Q: What does binary-encounter-Bethe (BEB) theory on G0W0 levels//ωB97X-D3(BJ) give for gaseous Sb(SiH3)3 (name: tris(silyl)antimony) (remark: not checked against measurements)?
A: The ⟨σ_ion v⟩ for Maxwellian electrons at kT_e = 2 eV is 8.8e-16 m³/s, the ⟨σ_ion v⟩ for Maxwellian electrons at kT_e = 3 eV is 6.4e-15 m³/s, the ⟨σ_ion v⟩ for Maxwellian electrons at kT_e = 5 eV is 3.7e-14 m³/s and the ⟨σ_ion v⟩ for Maxwellian electrons at kT_e = 10 eV is 1.7e-13 m³/s.

Task: estimate the binary-encounter-Bethe (BEB) theory on G0W0 levels//ωB97X-D3(BJ) result for gaseous GaH3(thf) (name: trihydrido(tetrahydrofuran)gallium) (remark: not checked against measurements).
Answer: ⟨σ_ion v⟩ for Maxwellian electrons at kT_e = 2 eV 3.6e-16 m³/s, ⟨σ_ion v⟩ for Maxwellian electrons at kT_e = 3 eV 3e-15 m³/s, ⟨σ_ion v⟩ for Maxwellian electrons at kT_e = 5 eV 2.1e-14 m³/s and ⟨σ_ion v⟩ for Maxwellian electrons at kT_e = 10 eV 1.1e-13 m³/s

Task: estimate the binary-encounter-Bethe (BEB) theory on G0W0 levels//ωB97X-D3(BJ) result for gaseous Si(OtBu) (name: (tert-butoxo)silicon) (remark: not checked against measurements).
Answer: ⟨σ_ion v⟩ for Maxwellian electrons at kT_e = 2 eV 1.1e-15 m³/s, ⟨σ_ion v⟩ for Maxwellian electrons at kT_e = 3 eV 5.7e-15 m³/s, ⟨σ_ion v⟩ for Maxwellian electrons at kT_e = 5 eV 2.8e-14 m³/s and ⟨σ_ion v⟩ for Maxwellian electrons at kT_e = 10 eV 1.3e-13 m³/s

Task: estimate the binary-encounter-Bethe (BEB) theory on G0W0 levels//ωB97X-D3(BJ) result for gaseous InHMe (name: hydrido(methyl)indium) (remark: not checked against measurements).
Answer: ⟨σ_ion v⟩ for Maxwellian electrons at kT_e = 2 eV 6.7e-16 m³/s, ⟨σ_ion v⟩ for Maxwellian electrons at kT_e = 3 eV 3.6e-15 m³/s, ⟨σ_ion v⟩ for Maxwellian electrons at kT_e = 5 eV 1.7e-14 m³/s and ⟨σ_ion v⟩ for Maxwellian electrons at kT_e = 10 eV 7.1e-14 m³/s

Q: What does binary-encounter-Bethe (BEB) theory on Hartree-Fock orbitals with an ωB97M-V threshold give for gaseous CoCp(CO)(SMe2) (name: carbonyl(cyclopentadienyl)(dimethyl sulfide)cobalt) (remark: not checked against measurements; its ionization threshold is unsure; a ground state's spin is unsure)?
A: The ⟨σ_ion v⟩ for Maxwellian electrons at kT_e = 2 eV is 1.5e-15 m³/s, the ⟨σ_ion v⟩ for Maxwellian electrons at kT_e = 3 eV is 7.2e-15 m³/s, the ⟨σ_ion v⟩ for Maxwellian electrons at kT_e = 5 eV is 3.5e-14 m³/s and the ⟨σ_ion v⟩ for Maxwellian electrons at kT_e = 10 eV is 1.7e-13 m³/s.

Task: estimate the binary-encounter-Bethe (BEB) theory on G0W0 levels//ωB97X-D3(BJ) result for gaseous FeCp(CO)2 (name: dicarbonyl(cyclopentadienyl)iron) (remark: not checked against measurements).
Answer: ⟨σ_ion v⟩ for Maxwellian electrons at kT_e = 2 eV 8.1e-16 m³/s, ⟨σ_ion v⟩ for Maxwellian electrons at kT_e = 3 eV 5e-15 m³/s, ⟨σ_ion v⟩ for Maxwellian electrons at kT_e = 5 eV 2.8e-14 m³/s and ⟨σ_ion v⟩ for Maxwellian electrons at kT_e = 10 eV 1.4e-13 m³/s

Q: What does binary-encounter-Bethe (BEB) theory on G0W0 levels//ωB97X-D3(BJ) give for gaseous P(NH2) (name: amidophosphorus) (remark: not checked against measurements; a ground state's spin is unsure)?
A: The ⟨σ_ion v⟩ for Maxwellian electrons at kT_e = 2 eV is 4.8e-16 m³/s, the ⟨σ_ion v⟩ for Maxwellian electrons at kT_e = 3 eV is 2.8e-15 m³/s, the ⟨σ_ion v⟩ for Maxwellian electrons at kT_e = 5 eV is 1.4e-14 m³/s and the ⟨σ_ion v⟩ for Maxwellian electrons at kT_e = 10 eV is 5.8e-14 m³/s.

Task: estimate the binary-encounter-Bethe (BEB) theory on G0W0 levels//ωB97X-D3(BJ) result for gaseous AlH2(CF3) (name: dihydrido(trifluoromethyl)aluminium) (remark: not checked against measurements).
Answer: ⟨σ_ion v⟩ for Maxwellian electrons at kT_e = 2 eV 7.7e-17 m³/s, ⟨σ_ion v⟩ for Maxwellian electrons at kT_e = 3 eV 8.7e-16 m³/s, ⟨σ_ion v⟩ for Maxwellian electrons at kT_e = 5 eV 7.3e-15 m³/s and ⟨σ_ion v⟩ for Maxwellian electrons at kT_e = 10 eV 4.7e-14 m³/s

Task: estimate the binary-encounter-Bethe (BEB) theory on G0W0 levels//ωB97X-D3(BJ) result for gaseous HfCl3(OPh) (name: trichloro(phenoxo)hafnium) (remark: not checked against measurements).
Answer: ⟨σ_ion v⟩ for Maxwellian electrons at kT_e = 2 eV 6.7e-16 m³/s, ⟨σ_ion v⟩ for Maxwellian electrons at kT_e = 3 eV 5.7e-15 m³/s, ⟨σ_ion v⟩ for Maxwellian electrons at kT_e = 5 eV 3.8e-14 m³/s and ⟨σ_ion v⟩ for Maxwellian electrons at kT_e = 10 eV 2e-13 m³/s

Task: estimate the binary-encounter-Bethe (BEB) theory on G0W0 levels//ωB97X-D3(BJ) result for gaseous GeH2Et2 (name: diethylgermane) (remark: not checked against measurements).
Answer: ⟨σ_ion v⟩ for Maxwellian electrons at kT_e = 2 eV 3.4e-16 m³/s, ⟨σ_ion v⟩ for Maxwellian electrons at kT_e = 3 eV 3.1e-15 m³/s, ⟨σ_ion v⟩ for Maxwellian electrons at kT_e = 5 eV 2.2e-14 m³/s and ⟨σ_ion v⟩ for Maxwellian electrons at kT_e = 10 eV 1.2e-13 m³/s

Task: estimate the binary-encounter-Bethe (BEB) theory on Hartree-Fock orbitals with an ωB97M-V threshold result for gaseous InCl2(hfac) (name: dichloro(hexafluoroacetylacetonato)indium) (remark: not checked against measurements).
Answer: ⟨σ_ion v⟩ for Maxwellian electrons at kT_e = 2 eV 1.9e-16 m³/s, ⟨σ_ion v⟩ for Maxwellian electrons at kT_e = 3 eV 2e-15 m³/s, ⟨σ_ion v⟩ for Maxwellian electrons at kT_e = 5 eV 1.7e-14 m³/s and ⟨σ_ion v⟩ for Maxwellian electrons at kT_e = 10 eV 1.1e-13 m³/s

Task: estimate the binary-encounter-Bethe (BEB) theory on G0W0 levels//ωB97X-D3(BJ) result for gaseous Zr(OEt)4 (name: tetraethoxozirconium) (remark: not checked against measurements).
Answer: ⟨σ_ion v⟩ for Maxwellian electrons at kT_e = 2 eV 7.5e-16 m³/s, ⟨σ_ion v⟩ for Maxwellian electrons at kT_e = 3 eV 6.4e-15 m³/s, ⟨σ_ion v⟩ for Maxwellian electrons at kT_e = 5 eV 4.4e-14 m³/s and ⟨σ_ion v⟩ for Maxwellian electrons at kT_e = 10 eV 2.4e-13 m³/s

Q: What does binary-encounter-Bethe (BEB) theory on G0W0 levels//ωB97X-D3(BJ) give for gaseous Rh(CO)(PMe3) (name: carbonyl(trimethylphosphine)rhodium) (remark: not checked against measurements)?
A: The ⟨σ_ion v⟩ for Maxwellian electrons at kT_e = 2 eV is 1.8e-15 m³/s, the ⟨σ_ion v⟩ for Maxwellian electrons at kT_e = 3 eV is 9.7e-15 m³/s, the ⟨σ_ion v⟩ for Maxwellian electrons at kT_e = 5 eV is 4.6e-14 m³/s and the ⟨σ_ion v⟩ for Maxwellian electrons at kT_e = 10 eV is 2e-13 m³/s.

Task: estimate the binary-encounter-Bethe (BEB) theory on Hartree-Fock orbitals with an ωB97M-V threshold result for gaseous TiEtCl2 (name: dichloro(ethyl)titanium) (remark: not checked against measurements).
Answer: ⟨σ_ion v⟩ for Maxwellian electrons at kT_e = 2 eV 3.4e-16 m³/s

Q: What does binary-encounter-Bethe (BEB) theory on G0W0 levels//ωB97X-D3(BJ) give for gaseous Si(SiMe3)Cl3 (name: trichloro(trimethylsilyl)silane) (remark: not checked against measurements)?
A: The ⟨σ_ion v⟩ for Maxwellian electrons at kT_e = 2 eV is 4.8e-16 m³/s, the ⟨σ_ion v⟩ for Maxwellian electrons at kT_e = 3 eV is 4.6e-15 m³/s, the ⟨σ_ion v⟩ for Maxwellian electrons at kT_e = 5 eV is 3.4e-14 m³/s and the ⟨σ_ion v⟩ for Maxwellian electrons at kT_e = 10 eV is 1.8e-13 m³/s.

Q: What does binary-encounter-Bethe (BEB) theory on G0W0 levels//ωB97X-D3(BJ) give for gaseous LaCl3(CO) (name: carbonyltrichlorolanthanum) (remark: not checked against measurements)?
A: The ⟨σ_ion v⟩ for Maxwellian electrons at kT_e = 2 eV is 4.5e-16 m³/s, the ⟨σ_ion v⟩ for Maxwellian electrons at kT_e = 3 eV is 4e-15 m³/s, the ⟨σ_ion v⟩ for Maxwellian electrons at kT_e = 5 eV is 2.7e-14 m³/s and the ⟨σ_ion v⟩ for Maxwellian electrons at kT_e = 10 eV is 1.4e-13 m³/s.